compound	system	functional	remark	nuclear quadrupole interaction constant C_Q(¹¹⁵In) [MHz]
amorphous InGaZnO4 (cooled at 3 K/ps)	In atom (bonded to 6 O at 2.10 to 2.23 Å), defect-free, quenched sample 5	HSE06 on r²SCAN geometries	such values missed their lab check, which had only other elements; a learned potential made the glass	-150